CoO6Sr2Ta (Fm-3m, #225)
functional: r²SCAN+U
mean width of the phonons, as a share of their frequency, in r2SCAN+U at 300 K: 1.9 %
share of the heat-carrying phonons' scattering that is by four-phonon collisions at 300 K by the Boltzmann equation in r2SCAN+U: 18 %
lattice thermal conductivity in its best direction at 300 K by the Boltzmann equation in r2SCAN+U: 7.47 W/(m K)
free path beyond which half of the heat is carried at 300 K by the Boltzmann equation in r2SCAN+U: 6.4 nm
mean lattice thermal conductivity with one isotope of each element at 300 K by the Boltzmann equation in r2SCAN+U: 7.49 W/(m K)